{"compound": "ScHfFe₄", "space_group": "F4̄3m", "system": "neutral V_Sc defect, 24-atom host supercell, chemical potentials taken from the elemental phases", "method": "DFT (PBEsol)", "formation enthalpy [eV]": 3.49}
{"compound": "GeSiN₂O", "space_group": "Cm", "system": "neutral V_N defect (next to 2 Ge and 1 Si), 30-atom host supercell, chemical potentials taken from the elemental phases", "method": "SevenNet-0 (machine-learned potential)", "formation enthalpy [eV]": 2.79}
{"compound": "Ge₂N₂O", "space_group": "Cmc2₁", "system": "neutral V_N defect, 30-atom host supercell, chemical potentials taken from the elemental phases", "method": "DFT (PBEsol)", "remark": "doubtful", "formation enthalpy [eV]": 2.83}
{"compound": "zinc-blende SiGe", "space_group": "F-43m", "system": "neutral Ge vacancy, 32-atom cell, Ge-rich", "method": "DFT (PBEsol)", "formation enthalpy [eV]": 3.64}
{"compound": "YSc2AlN4", "space_group": "P2", "system": "neutral Al-on-Y antisite (site 2 of 2), 32-atom cell, from the pure elements", "method": "DFT (r2SCAN)", "remark": "doubtful: it includes the strain energy of another functional's geometry", "formation enthalpy [eV]": 1.95}
{"compound": "rocksalt TaC", "system": "neutral Hᵢ defect, supercell of 32 atoms, under carbon-rich conditions", "method": "DFT (PBE)", "formation enthalpy [eV]": 2.03}
{"compound": "CoCuAl₂", "space_group": "P4/mmm", "system": "neutral Cu_Al defect, 32-atom host supercell, chemical potentials taken from the elemental phases", "method": "DFT (r2SCAN)", "remark": "doubtful: it includes the strain energy of another functional's geometry", "formation enthalpy [eV]": 1.19}
{"compound": "ordered Hf₀.₇₅Zr₀.₂₅N", "space_group": "I4/mmm", "system": "neutral V_N defect (next to 4 Hf and 2 Zr), 32-atom host supercell, chemical potentials taken from the elemental phases", "method": "WC", "remark": "doubtful: it includes the strain energy of another functional's geometry", "formation enthalpy [eV]": 3.94}